First-principles data

r²SCAN predicts that Zn5S3Se2 (Cm) has a CBM effective mass of 0.17 m₀.

GGA-PBEsol gives Rh2Sb (Fm-3m) a B0 of 183 GPa.

DFT-LDA predicts that δ-tungsten mononitride (+1.5% axial strain along [11-20] at fixed cross-section) has a DOS within ~0.2 eV of EF of 0.523 states/eV per atom and a mean Fermi velocity ⟨vF⟩ of 6.899 10⁵ m/s.

WC predicts that Ta2NbGe6 (C222) ((010)-plane biaxial strain: +3%) has a DOS within ~0.2 eV of EF of 0.398 states/eV per atom.

SevenNet-l3i5+D3(BJ) (machine-learned potential) gives In2AlN3 (P3m1) a B0 of 144 GPa.

BLYP gives Hf4ZrN5 (I4/mmm) a DOS within ~0.2 eV of EF of 0.314 states/eV per atom.

GGA-PBE predicts that cubic sodium wolframate (external pressure of 5 GPa) has a calculated lowest direct bandgap of 5.164 eV.

GGA-PBE predicts that GeSi2N4 (Imma) ((001)-plane biaxial strain: -0.8%) has a distance from Si to its farthest first-shell neighbor of 1.914 Å and an εzz (z normal to the (001) plane) of 0.587 %.

GGA-PBEsol predicts that Sr2BiTaO6 (Pmm2) (external pressure of 2 GPa) has a calculated band gap of 1.7 eV.

GGA-PBE predicts that A15 V3Ge (Pm-3n) (+1.5% uniaxial strain along [001]) has a DOS within ~0.2 eV of EF of 1.418 states/eV per atom, an energy difference ΔE with respect to the unstrained lattice of 0.779 meV per atom and a uniaxial tensile stress (negative in compression) of 2.220 GPa.

DFT-LDA predicts that Na2MgZnAs2 (P-4m2) ((001)-plane biaxial strain: -2%) has an energy difference ΔE with respect to the unstrained lattice of 5.356 meV per atom and a direction-averaged in-plane stress σip (positive for tension) of -2.242 GPa.

r²SCAN gives Mo3Co (Pm-3n) a DOS within ~0.2 eV of EF of 0.864 states/eV per atom, a spin polarization near the Fermi level of -18.03 % and a maximum site-projected spin moment of 1.740 Bohr magnetons.

PET-MAD-S 1.6 (machine-learned potential) gives WTi3O8 (P2/m) a lowest optical phonon frequency at Γ (imaginary shown as negative) of 105.1 cm⁻¹.

WC gives CoPtCu2 (P2/m) (at the lattice parameters of CoPtNi2) a net spin moment of 0.4 μ_B/atom.

GGA-PBEsol predicts that macedonite (lead(II) titanate) (+2% biaxial strain in (001), no Poisson relaxation) (remark: doubtful) has a static relative permittivity of 110. Experimentally, unstrained PbTiO3 (P4mm) has a static permittivity of 190 (298 K).

r²SCAN predicts that MnNBr (P-6m2) (at the lattice parameters of ReNBr) has a calculated band gap of 0.0 eV.

HSE predicts that an isolated sheet of nickelous chloride (biaxial strain ε∥ = -1.2%) has a maximum site-projected spin moment of 1.581 Bohr magnetons.

GGA-PBE gives CoNi3B2 (Fmm2) ((001)-plane biaxial strain: +0.75%) a volume of 9 Å^3/atom.

RPBE gives WRu (P4/mmm) a volume of 15 Å^3/atom.

HSE06@PBE gives InAlO3 (R3c) ((0001)-plane biaxial strain: -1%) a calculated lowest direct bandgap of 3.901 eV.

GGA-PBEsol gives FeCoSi4 (R-3m) (+2.4% uniaxial strain along [1-100], other dimensions held) (remark: doubtful) an energy difference ΔE with respect to the unstrained lattice of 5.490 meV per atom.

MACE-MPA-0 (machine-learned potential) predicts that InGaSb2 (P3m1) ((10-10)-plane biaxial strain: -2.4%) has a volume of 32 Å^3/atom.

r²SCAN predicts that TaSiC2 (P3m1) has a DOS within ~0.2 eV of EF of 0.249 states/eV per atom.

GGA-PBEsol gives Y2GeSiO7 (Cm) (remark: without LO-TO splitting) an ω_max(Γ) of 1010 cm⁻¹.